At the HSE level, Cs replacing K (Cs$_\text{K}$) in KH$_4$F$_5$ in I4$_1$/a (1 in every 4 substituted) shows an a-axis lattice constant of 6.468 Å, a ⟨d$_{NN}$⟩ (dopant site, 8-fold coordination) of 3.060 Å and a volume change per atom of 6.240 %.